Computed values

Formula & Symmetry & System & Functional & Remark & Result \\
\hline
W3MoO12 & P4/mmm & +1% biaxial strain in the (110) plane & DFT (LDA) & - & elastic strain energy 3.516 meV atom⁻¹; ⟨σ_∥⟩ (tension positive) 4.391 GPa \\
indium(II) selenide & Pnnm, #58 & - & MACE-MPA-0 (machine-learned potential) & doubtful: it relaxed to a cell whose proportions differ from the given one's by over 8% & lowest zone-centre optic mode frequency (negative when imaginary) 33.19 1/cm \\
AlSc6InN8 & C2/m & - & DFT-PBEsol & - & electron band mass 0.27 mₑ \\
GeWS2Te2 & P3m1, #156 & at the lattice parameters of SnWS2Te2 & rev-vdW-DF2 & - & density of states within about 0.2 eV of the Fermi energy 0.657 states/eV per atom \\
Mn2Pd3Ag3 & I4mm, #107 & under uniaxial strain of +1.5% in the [001] direction & DFT-PBE & - & calculated band gap 0.00 eV \\
GaAlNAs & P3m1, #156 & ε_biax = -1% in the (0001) plane & DFT-PBE & - & density of states within about 0.2 eV of the Fermi energy 0.139 states/eV per atom; elastic strain energy 1.683 meV atom⁻¹; ⟨σ_∥⟩ (tension positive) -1.675 GPa \\
TaSSe & R3m, #160 & - & optB88-vdW & - & density of states within about 0.2 eV of the Fermi energy 0.814 states/eV per atom; mean carrier speed at the Fermi energy 2.516 10⁵ m/s \\
BaSnZr2O6 & Pmm2, #25 & ε_biax = -3.6% in the (010) plane & DFT-PBE & - & unit cell dimension a 4.048 Å; lattice constant b 8.644 Å; lattice parameter c 4.124 Å; D_calc 6.152 g/cm³; avg. NN distance r_NN 2.157 Å; shortest center-to-vertex distance in the Sn coordination polyhedron 2.363 Å \\